DFT results

Ge3Bi2Te6 [Cm], Sb_Te center (site 4 of 6), 1 in 18 / r²SCAN / mean density of states in a window of roughly ±0.4 eV centred on E_F: 0.173 states/eV per atom
ScVSb [Pnma] / PBEsol / mean density of states in a window of roughly ±0.4 eV centred on E_F: 0.692 states/eV per atom
BaMg2AgGa [I4mm] / HISS / mean density of states in a window of roughly ±0.4 eV centred on E_F: 0.472 states/eV per atom
Au2AgIn2 [Pmmn], In_i× center, 30-atom cell / vdW-DF-cx / mean density of states in a window of roughly ±0.4 eV centred on E_F: 0.319 states/eV per atom
CaNiCN [P4/nmm], O_N center, 1 in 8 / HSE06 / mean density of states in a window of roughly ±0.4 eV centred on E_F: 0.201 states/eV per atom
TiTaAlC [P-6m2], vanadium substituting for titanium, 1 in 8 / v2-sregTM / mean density of states in a window of roughly ±0.4 eV centred on E_F: 0.352 states/eV per atom
La2Pt4InSi3 [C222], Ge_Si center (4-fold site), 1 in 9 / r²SCAN / mean density of states in a window of roughly ±0.4 eV centred on E_F: 0.470 states/eV per atom
MgYRh [Pnma], Zn_Mg center, 1 in 8 / HSE06 / mean density of states in a window of roughly ±0.4 eV centred on E_F: 0.428 states/eV per atom
Pd5Al2 [P-1], neutral Pd vacancy (13-fold site), 28-atom cell / LDA / mean density of states in a window of roughly ±0.4 eV centred on E_F: 0.409 states/eV per atom
Nb3GaC2 [P6_3/mmc], Zn_Ga center, 1 in 8 / r²SCAN / mean density of states in a window of roughly ±0.4 eV centred on E_F: 0.299 states/eV per atom
Mo6CoPt [P4/mmm] / r²SCAN / mean density of states in a window of roughly ±0.4 eV centred on E_F: 0.973 states/eV per atom
ZrCoZnIn [F-43m], Vac_In× center, 32-atom cell / PBEsol / mean density of states in a window of roughly ±0.4 eV centred on E_F: 0.798 states/eV per atom
V11Ru [C2/m], Fe_V center (site 3 of 5), 1 in 22 / LDA / mean density of states in a window of roughly ±0.4 eV centred on E_F: 1.173 states/eV per atom
AuAl [Cmcm], In substituting for Al, 1 in 12 / HSE06 (remark: doubtful) / mean density of states in a window of roughly ±0.4 eV centred on E_F: 0.219 states/eV per atom
LaY3In2 [Pmc2_1] / r²SCAN / mean density of states in a window of roughly ±0.4 eV centred on E_F: 1.005 states/eV per atom
Nb3Te4 [P6_3/m] / LDA / mean density of states in a window of roughly ±0.4 eV centred on E_F: 0.488 states/eV per atom
Ru5Co [P-3m1] / TASK / mean density of states in a window of roughly ±0.4 eV centred on E_F: 0.846 states/eV per atom / spin polarization near E_F: -8.70 % / highest spin moment of any atom: 1.835 μB
Cu2GeTe3 [Imm2] / HSE12s / mean density of states in a window of roughly ±0.4 eV centred on E_F: 0.088 states/eV per atom
Ta5Mo4 [P-3m1], vanadium substituting for tantalum (site 3 of 3), 1 in 20 / PBEsol / mean density of states in a window of roughly ±0.4 eV centred on E_F: 0.795 states/eV per atom
La2Pd3InSn4 [P-4m2] / HISS / mean density of states in a window of roughly ±0.4 eV centred on E_F: 0.309 states/eV per atom
6R-TaS2, Ce_Ta center (site 2 of 2), 1 in 8 / HSE06+D3(BJ) / mean density of states in a window of roughly ±0.4 eV centred on E_F: 0.427 states/eV per atom
K3Cu2O4 [Cmcm], neutral H interstitial, 36-atom cell / PBEsol / mean density of states in a window of roughly ±0.4 eV centred on E_F: 0.292 states/eV per atom / spin polarization near E_F: 36.95 % / total spin moment per cell: 2.951 μB / highest spin moment of any atom: 0.311 μB
Co2B [I4/mcm], In_Co center, 1 in 16 / r²SCAN / mean density of states in a window of roughly ±0.4 eV centred on E_F: 0.648 states/eV per atom / spin polarization near E_F: -59.29 % / total spin moment per cell: 18.07 μB / highest spin moment of any atom: 1.586 μB
YVOSe2 [C2/m], Va_Y× center, 30-atom cell / r²SCAN / mean density of states in a window of roughly ±0.4 eV centred on E_F: 0.345 states/eV per atom / spin polarization near E_F: 86.70 % / total spin moment per cell: 9.309 μB / highest spin moment of any atom: 1.856 μB
Ir2HgO6 [P-31m], O_i× center, 27-atom cell / PBEsol / mean density of states in a window of roughly ±0.4 eV centred on E_F: 0.693 states/eV per atom / spin polarization near E_F: -0.27 % / total spin moment per cell: 0.522 μB / highest spin moment of any atom: 0.131 μB
BaPd2SnSb [P4/nmm], Vac_Sb× center, 30-atom cell / PBEsol / mean density of states in a window of roughly ±0.4 eV centred on E_F: 0.481 states/eV per atom
V3Mo2Rh [P4/mmm], Va_Mo× center, 24-atom cell / SCAN+rVV10 / mean density of states in a window of roughly ±0.4 eV centred on E_F: 0.894 states/eV per atom
Zr3Ir4 [R-3] / WC / mean density of states in a window of roughly ±0.4 eV centred on E_F: 0.602 states/eV per atom
Ca2IrRh3 [R-3m], Pt_Ir center, 1 in 4 / mBEEF / mean density of states in a window of roughly ±0.4 eV centred on E_F: 0.929 states/eV per atom
MgAg3Ga3 [R-3] / r²SCAN / mean density of states in a window of roughly ±0.4 eV centred on E_F: 0.230 states/eV per atom
Ag5Pb2O6 [P-31m], Cl_O center, 1 in 12 / revTPSS / mean density of states in a window of roughly ±0.4 eV centred on E_F: 0.095 states/eV per atom
RuAsO4 [I4_1md], N_O center (next to 2 As and 1 Ru), 1 in 16 / PBEsol / mean density of states in a window of roughly ±0.4 eV centred on E_F: 0.393 states/eV per atom